Computed values

Crystal; Space group; Method; Remark; Formation energy from the elements [eV/atom]; measured
GePd4Pt4Si3; I4mm; r2SCAN; -; -0.61; -
ordered Ta0.5Nb0.5W2; P-1; N12; -; -0.08; -
CuGeP2; I-42d; BEEF-vdW; doubtful: it includes the strain energy of another functional's geometry; -0.02; -
AlAu; Pnma; SevenNet-0 (machine-learned potential); doubtful: it relaxed to a cell whose proportions differ from the given one's by over 8%; -0.41; AlAu (phase not stated): formation enthalpy -77.4 kJ/mol, or -0.401 eV/atom (assumed ordered)
Se3YZr; P21/m; r2SCAN+SOC; -; -1.80; -
K2SnSeTe; P21/m; PBEsol+D3; doubtful: it includes the strain energy of another functional's geometry; -0.88; -
Ba2Bi2Ge; C2/m; PBEsol; -; -0.70; -
Bi2La4Sb2Sc3Zr; C2; r2SCAN; -; -0.89; -
Ge5S2Se2Te; Cm; MACE-MPA-0 (machine-learned potential); doubtful: it relaxed to a cell whose proportions differ from the given one's by over 8%; -0.18; -
Pd3Sc2Y; P4/mmm; r2SCAN+D3(BJ); -; -0.92; -
AgAl3Ga4; C2/m; SevenNet-0 (machine-learned potential); doubtful: it relaxed to a cell whose proportions differ from the given one's by over 8%; 0.02; -
AuPd4W; Pmmm; HSE06; doubtful: it includes the strain energy of another functional's geometry; -0.13; -